DFT results

1. cyclo[CH(O)CHCHCHCH]_ads → cyclo[CCHCH(O)CHCH]_ads + H_ads at the ruthenium (10-11) surface: r²SCAN+rVV10//rev-vdW-DF2 (remark: the same calculation in rev-vdW-DF2 missed its lab check) transition-state energy relative to the adsorbed reactant 0.60 eV
2. the reaction Mo(CO)4* → Mo(CO)3* + CO* on Mo(111): r²SCAN+rVV10//rev-vdW-DF2 (remark: the same calculation in rev-vdW-DF2 missed its lab check) transition-state energy relative to the adsorbed reactant 0.07 eV
3. the reaction SiH2Cl* → SiH2* + Cl* on Ni-terminated δ-Ni2Si(100) (axes b < a < c): r²SCAN+rVV10//rev-vdW-DF2 (remark: the same calculation in rev-vdW-DF2 missed its lab check) transition-state energy relative to the adsorbed reactant 0.47 eV
4. CHNH2(ads) → NH2(ads) + CH(ads) on Si-terminated t-WSi2(112): rev-vdW-DF2 (remark: this method missed its lab check; the surface itself rearranges) transition-state energy relative to the adsorbed reactant 0.63 eV
5. CCHCHO* → CCHCO* + H* on Ir(111): rev-vdW-DF2 (remark: this method missed its lab check) transition-state energy relative to the adsorbed reactant 0.65 eV
6. cleavage of oxygen from surface-bound CH3CCHC(CH2)O, with CH3CCHCCH2 and O both staying adsorbed, on θ-CuAl2(001) terminated by aluminum: rev-vdW-DF2 (remark: this method missed its lab check) transition-state energy relative to the adsorbed reactant 0.99 eV
7. the reaction SiIOC(CH3)(CHC(CH3)(O))* → SiOC(CH3)(CHC(CH3)(O))* + I* on Si-terminated MnP-type RhSi(011) (axes b < a < c): RPBE//rev-vdW-DF2 transition-state energy relative to the adsorbed reactant 0.81 eV
8. *AlH2(CH3) → *AlH(CH3) + *H on the Al/Ir-terminated IrAl(110) facet: rev-vdW-DF2 (remark: this method missed its lab check; a bond is so stretched that an adsorbate may be little more than its pieces) transition-state energy relative to the adsorbed reactant 0.12 eV
9. TaH3(a) → TaH2(a) + H(a) on the Si-terminated (10-12) face of TaSi2: rev-vdW-DF2 (remark: this method missed its lab check; the surface itself rearranges) transition-state energy relative to the adsorbed reactant 0.39 eV
10. elementary step CHCHCHC* → CHCHC* + CH* on Al3Sc(111) with mixed Al/Sc termination: r²SCAN+rVV10//rev-vdW-DF2 (remark: the same calculation in rev-vdW-DF2 missed its lab check; a much lower path may exist) transition-state energy relative to the adsorbed reactant 1.50 eV
11. CH2NCH(ads) → CH2N(ads) + CH(ads) on Si-terminated t-MoSi2(112): optB88-vdW//rev-vdW-DF2 (remark: the same calculation in rev-vdW-DF2 missed its lab check; the surface itself rearranges) transition-state energy relative to the adsorbed reactant 1.35 eV
12. *HfNBr2 → *HfNBr + *Br on the Hf/N-terminated HfN(100) facet: optB88-vdW//rev-vdW-DF2 (remark: the same calculation in rev-vdW-DF2 missed its lab check; the program warned about an electronic state) transition-state energy relative to the adsorbed reactant 0.80 eV
13. CH3CO* → CH2CO* + H* on Co(0001): optB88-vdW//rev-vdW-DF2 (remark: the same calculation in rev-vdW-DF2 missed its lab check) transition-state energy relative to the adsorbed reactant 0.77 eV
14. splitting of surface-bound CHCHCHCHCC into surface-bound CCHCHCHCC and one hydrogen adatom on the (001) face of beta-Mo2N terminated by molybdenum and nitrogen: RPBE//rev-vdW-DF2 transition-state energy relative to the adsorbed reactant 0.51 eV
15. the reaction CH3C(O)2N* → CH3C(O)N* + O* on Cu(111): optB88-vdW//rev-vdW-DF2 (remark: the same calculation in rev-vdW-DF2 missed its lab check) transition-state energy relative to the adsorbed reactant 0.08 eV
16. loss of one H atom from surface-bound Ti(CH3CH(CH2)CH3)(CH3)Cl2 yielding Ti(CH3C(CH2)CH3)(CH3)Cl2 and H adsorbates on aluminum-terminated Al3Ti(110): optB88-vdW//rev-vdW-DF2 (remark: the same calculation in rev-vdW-DF2 missed its lab check; further bonds break past the saddle) transition-state energy relative to the adsorbed reactant 0.91 eV